Relaxed structures from a DFT study of these cases:
- the reaction Ga* + Hdmae(g) → Ga(dmae)* + H* (on O) (dmae = 2-dimethylaminoethoxide) at a top Ga atom (originally bonded to 3 O) on bare β-Ga2O3(010)
- a top Ga atom (originally bonded to 3 O) carrying 1 dmae (the surface has 1 H on its O atoms; dmae = 2-dimethylaminoethoxide) on bare β-Ga2O3(010)

They can include metastable forms and reference structures, such as a clean host or a free molecule. Learned potentials proposed many of the starting structures, and made any amorphous part.

A slab (C4Ga48H11NO73), relaxed in r2SCAN+rVV10 with the first 40 atoms held:
137
Lattice="11.595 0 0 -2.9132 11.8541 0 0 0 27.5" pbc="T T F"
O 1.456 0.069 6.014
O 7.253 0.069 6.014
O 1.499 3.641 6.036
O 7.296 3.641 6.036
O 4.134 3.983 6
O 9.931 3.983 6
O -1.263 7.878 6
O 4.535 7.878 6
O 1.372 8.219 6.035
O 7.17 8.219 6.035
O 1.416 11.791 6.014
O 7.213 11.791 6.014
Ga 1.415 1.8 6.404
Ga 7.213 1.8 6.404
Ga -0.049 4.481 6.366
Ga 5.748 4.481 6.366
Ga 2.92 7.38 6.366
Ga 8.718 7.38 6.366
Ga 1.456 10.06 6.404
Ga 7.253 10.06 6.404
Ga 4.34 0.983 7.488
Ga 10.137 0.983 7.488
Ga 3.006 4.064 7.471
Ga 8.803 4.064 7.471
Ga -0.135 7.796 7.471
Ga 5.663 7.796 7.471
Ga -1.469 10.877 7.488
Ga 4.329 10.877 7.488
O 0.099 5.854 7.574
O 5.896 5.854 7.574
O 2.772 6.006 7.574
O 8.57 6.006 7.574
O 0.068 2.008 7.723
O 5.866 2.008 7.723
O 2.818 2.07 7.684
O 8.616 2.07 7.684
O 0.053 9.79 7.684
O 5.85 9.79 7.684
O 2.803 9.852 7.722
O 8.6 9.852 7.722
O 4.202 4.092 9.022
O -1.35 7.779 9.032
O 4.414 7.807 9.028
O 4.323 0.008 9.119
O 10.105 0.008 9.123
O 1.557 3.88 9.12
O 7.363 3.897 9.118
O 9.972 4.132 9.057
O 1.286 7.98 9.11
O 7.08 7.984 9.136
O -1.419 11.827 9.12
O 4.39 11.821 9.118
Ga 7.131 1.881 9.234
Ga 0.019 4.926 9.194
Ga 5.814 4.926 9.176
Ga 2.81 6.921 9.186
Ga 8.629 6.937 9.201
Ga 1.58 9.965 9.247
Ga 7.361 9.962 9.237
Ga 1.331 1.88 9.281
Ga 3.022 3.963 10.496
Ga 8.793 4.057 10.532
Ga -0.187 7.844 10.499
Ga 5.549 7.868 10.491
O 2.802 2.061 10.574
O 8.579 2.09 10.617
Ga 4.319 1.015 10.67
Ga 10.111 1.026 10.665
O 5.901 1.951 10.701
O 2.865 5.895 10.686
O 0.072 5.962 10.693
O 5.838 5.996 10.666
O 5.955 9.731 10.694
O 0.149 9.762 10.669
O 2.81 9.915 10.728
O 8.663 9.886 10.683
Ga 4.412 10.813 10.664
Ga -1.352 10.876 10.681
O 0.133 1.867 10.772
O 8.544 6.001 10.766
O 4.253 3.936 11.993
O 10.031 4.025 12.016
O 7.377 0.074 12.099
O 7.283 3.874 12.068
O -1.375 7.877 12.071
O 1.526 7.978 12.139
Ga 7.083 1.949 12.211
O 1.426 3.829 12.158
Ga 5.767 4.928 12.194
O 4.519 7.879 12.166
O 1.35 11.822 12.211
O 7.16 11.79 12.183
Ga -0.023 4.98 12.298
Ga 2.959 6.827 12.282
Ga 1.652 9.94 12.273
Ga 7.703 10.039 12.253
O -1.374 11.833 12.267
Ga 8.699 6.883 12.414
Ga 1.069 1.873 12.51
O 7.311 8.246 12.76
Ga 2.923 4.065 13.324
Ga 0.027 7.723 13.314
Ga 8.737 4.073 13.366
Ga 5.713 7.568 13.542
O 8.498 2.276 13.623
O 2.788 2.29 13.66
O 5.943 5.82 13.723
O 0.243 9.501 13.654
Ga 9.833 0.944 13.804
Ga 4.098 0.983 13.845
O 2.992 5.802 13.775
O 0.08 6.015 13.782
O 3.121 10.081 13.775
O 5.928 1.347 13.902
O -0.163 1.759 13.872
O 8.733 5.796 13.857
O 8.888 10.2 13.885
Ga -0.922 10.943 13.852
Ga 4.157 11.68 13.903
H 8.779 9.399 14.408
H 2.712 8.227 14.61
O 5.805 11.577 14.663
C 2.986 9.241 14.929
O 0.187 11.811 14.963
N 5.275 8.151 15.448
H 2.163 9.62 15.544
H 6.841 9.559 15.583
H 3.931 6.528 15.698
H 4.764 10.164 15.743
H 7.333 7.831 15.808
C 4.246 9.202 15.777
H 5.627 6.122 15.948
C 6.58 8.594 16.019
C 4.869 6.879 16.127
H 3.962 9.02 16.818
H 6.48 8.704 17.102
H 4.767 7.086 17.195
